{"formula": "bare Rh(111) slab", "case": "surface Rh atom (bonded to 9 Rh, and to 2 C of the adsorbate; 0.2 Å above the adsorbate-free surface's top heavy atom) beside the adsorbed product of the step Et* → CH2=CH2* + H* (earlier: Et is adsorbed alone), θ = 1.01 nm⁻²", "xc": "RPBE ΔSCF on r²SCAN+rVV10 geometries", "remark": "the product may have lower forms", "Rh 3d5/2 core-level binding energy relative to EF (calibrated against one experimental peak) [eV]": 307.21, "Rh 3d5/2 binding energy shift relative to the substrate peak [eV]": -0.01}
{"formula": "adsorbate-free Al(111) surface", "case": "ordered monolayer of the carboxylic acid C13H23F3O2 (R-COOH → RCOO* + ½ H2, R = 12,12,12-trifluorododecyl), molecules packed at 3.63 per nm², 1 to a cell", "xc": "BEEF-vdW on rev-vdW-DF2 geometries", "remark": "not checked against measurements", "Φ_bare [eV]": 4.28}
{"formula": "gaseous GeMe3(OSiMe3)", "case": "name: trimethyl(trimethylsiloxy)germane", "xc": "G0W0@ωB97X-D3(BJ)//ωB97X-D3(BJ)", "electron binding energy of occupied level 1, numbered downward from the highest with degenerate levels taken together [eV]": 9.9, "electron binding energy of occupied level 2, numbered downward from the highest with degenerate levels taken together [eV]": 10.1, "electron binding energy of occupied level 3, numbered downward from the highest with degenerate levels taken together [eV]": 10.7, "electron binding energy of occupied level 4, numbered downward from the highest with degenerate levels taken together [eV]": 12.2, "electron binding energy of occupied level 5, numbered downward from the highest with degenerate levels taken together [eV]": 12.5, "electron binding energy of occupied level 6, numbered downward from the highest with degenerate levels taken together [eV]": 13.5}
{"formula": "pristine NiO(100) surface", "case": "etch step SF4(g) → F (on 1 Ni) + SF3 (on 2 Ni and 1 O), with the surface's Ni-O parted (SF4 breaking its S-F bond), 1.38 nm^2 surface supercell", "xc": "r²SCAN+rVV10", "remark": "no Hubbard U; the saddle covers only a later part of the step", "Bader charge of the reacting Ni atom at the transition state [e]": 1.32, "Bader charge of the reacting O atom at the transition state [e]": -1.25, "Bader charge of the reacting S atom at the transition state [e]": 2.33, "Bader charge of the reacting F atom at the transition state [e]": -0.72}